Computed values

When the band of the O-H stretch of hydrogen-bonded OH bonded to Si (one mode per cell) at the reacting site after the step O-HfCl3* + NH3 → O-HfCl2(NH2)* + HCl (earlier: HfCl4 binds at O-H and loses Cl as HCl) on SiO₂(101) (α-cristobalite, 4.9 single silanols/nm²) (1.6 nm² cell) is calculated with r2SCAN+rVV10 (remark: the product may have lower forms), the mean length of the stretching bonds is 0.995 Å, the Cartesian force constant between the bond's two atoms (along the bond) is 34.1 eV/Å² and the hydrogen-bond length from H to N is 1.81 Å.
When an O atom (in Cl2MoO; bonded to Mo, and to 2 Co of the surface) of the adsorbed product of the step MoO2Cl2 → MoOCl2* + O* on bare Co(0001) (coverage 1.19 per nm²) is calculated with r2SCAN+rVV10 (remark: the product may have lower forms), the bond length O-Mo is 1.80 Å, the shortest bond length O-Co (to the surface) is 2.02 Å, the longest bond length O-Co (to the surface) is 2.07 Å and the height above the adsorbate-free surface's top heavy atom is 1.7 Å.
We ran r2SCAN ΔSCF on r2SCAN+rVV10 geometries on a C atom (bonded to H, 2 C and Ru; one of 4 alike) of intact adsorbed Ru(EtCp)2 on clean (110) surface of molybdenum (coverage 0.89 per nm²) (remark: its lab check passed, but had no case like this; partly dissociated, with a bond stretched by over 18%) and found that its core-level C 1s binding energy (from the Fermi level, calibrated to one measured line) is 284.41 eV.
When the reaction APTES → Si(OEt)2(C3H8N)* + OEt* (APTES = (3-aminopropyl)triethoxysilane) on bare tungsten(110) (1.13 nm² cell) is calculated with r2SCAN+rVV10 (remark: not checked against measurements), the reaction energy (from the separated reactants to the adsorbed products, with the surface annealed) is -4.10 eV.